Simulation summary

According to B2GP-PLYP-D3(BJ)//ωB97X-D3(BJ), the polar dissociation of an isolated Mo(OH)₄ molecule to Mo(OH)₃⁺ and OH⁻ by electron impact (remark: not checked against measurements; a ground state's spin is unsure) has a thermodynamic threshold (T = 0 K) of 9.30 eV.

According to PBEsol ΔSCF on r²SCAN+rVV10 geometries, a Mo atom (in Cl4Mo; bonded to 4 Cl, and to 3 Mo of the surface) of the adsorbed product of the step MoCl5 → MoCl4* + Cl* on clean Mo(110) surface (coverage = 0.89/nm2) (remark: not checked against measurements; the product may have lower forms; less sure for a transition metal in a compound) has a vacuum-referenced Mo 3d5/2 binding-energy shift from Mo bonded to 6 C in gas-phase molybdenum hexacarbonyl (using the adsorbate-free surface's work function) of -2.23 eV.

According to rev-vdW-DF2, solid Zr(C5Me5)(BH4)2Cl (4 formula units per primitive cell of the P21/c molecular crystal) has a crystal density of 1.417 g/cm3 and a unit cell dimension along the unique axis of 14.383 Å.

According to TASK, C49 zirconium disilicide (remark: not checked against measurements) has a Fermi surface area (both spin channels included) of 12.3 Å⁻², a v_F (Fermi-surface average) of 7.40 ×10⁵ m/s and a density of states at the Fermi level of 0.181 states/(eV atom).